{"formula": "Al₂CuPS₂", "sg": "I4̄m2", "xc": "WC", "hole mass (harmonic mean over directions) [m_e]": 0.577}
{"formula": "HgNaS₄Sb", "sg": "I4̄", "xc": "PBEsol", "hole mass (harmonic mean over directions) [m_e]": 1.687, "shear modulus (Hill average) [GPa]": 3.64, "Young's modulus (Hill average) [GPa]": 10.15, "elastic constant C11 [GPa]": 22.11, "elastic constant C12 [GPa]": 12.30}
{"formula": "ordered Cd₀.₆Zn₀.₄Se₀.₄Te₀.₆", "sg": "R3m", "xc": "LMBJ", "hole mass (harmonic mean over directions) [m_e]": 0.429}
{"formula": "LiMgNaS₂", "sg": "I4̄m2", "xc": "r2SCAN", "hole mass (harmonic mean over directions) [m_e]": 0.992}
{"formula": "ordered AlTe₀.₅S₀.₅", "sg": "C2/m", "xc": "rev-vdW-DF2", "hole mass (harmonic mean over directions) [m_e]": 0.423, "shear modulus (Hill average) [GPa]": 13.13, "Young's modulus (Hill average) [GPa]": 34.02, "highest zone-centre vibration of the computed cell [cm⁻¹]": 450.5, "energy of mixing from AlTe and AlS in the P-3m1 structure [meV/atom]": 38.98, "Poisson's ratio (Hill average)": 0.295}
{"formula": "K2NaGaI4", "sg": "P2/m", "xc": "HSE06", "remark": "doubtful", "hole mass (harmonic mean over directions) [m_e]": 1.861}
{"formula": "Al3As2Sb", "sg": "P3m1", "xc": "WC", "hole mass (harmonic mean over directions) [m_e]": 0.226}
{"formula": "HfIn₂N₄Zn", "sg": "Pm", "xc": "PBEsol", "hole mass (harmonic mean over directions) [m_e]": 0.340, "shear modulus (Hill average) [GPa]": 50.59, "Young's modulus (Hill average) [GPa]": 135.6, "Poisson's ratio (Hill average)": 0.340, "longitudinal speed of sound in a polycrystal [km/s]": 5.227}